1. KSr2Nb3O9 (space group P-3m1), Ba substituting for Sr, 1 in 4: BEEF-vdW (remark: doubtful: it includes the strain energy of another functional's geometry) substitution energy E_sub -0.02 eV
2. Pb3Mg3P2TeO14 (space group P321), nitrogen-on-oxygen substitution (site 3 of 3), 1 in every 28 substituted: r2SCAN+rVV10 substitution energy E_sub 5.06 eV
3. cobalt palladium silicide CoPdSi (space group P4/nmm), germanium-on-silicon substitution, 1 in every 8 substituted: DFT-PBEsol substitution energy E_sub 0.80 eV
4. Mg2Rh5GaB2 (space group P4/mbm), Cd substituting for Ga, 1 in 4: SevenNet-0 (machine-learned potential) substitution energy E_sub 1.79 eV